Crystal	Case	Functional	Remark	Result
amorphous SiO2 surface at a coverage of 4.1 Si-CH3 groups per nm²	C atom (in C5H10O2; bonded to 2 O and C, and to C of the surface) of reacted tBuCOOH (turned into C6H13O2 (with CH3 from the slab, on Si)), coverage 0.69 × 10¹⁴ cm⁻²	r²SCAN ΔSCF on r²SCAN+rVV10 geometries	its lab check passed, but had no case like this; one small patch, and a learned potential made the glass; other products may be lower	BE(C 1s) relative to E_vac of the surface prior to adsorption (single-line experimental calibration) 292.78 eV
initially bare amorphous InGaZnO4, after replacing 6.0 O per nm² by 2 Br each	1.16 nm² cell	r²SCAN+rVV10	a rebuilt layer, which a real surface needn't reach; one patch of a glass that a learned potential made	valence-band maximum (VBM) of the upper half-slab on the absolute vacuum scale -7.51 eV; conduction band minimum of the slab's upper half relative to vacuum -4.42 eV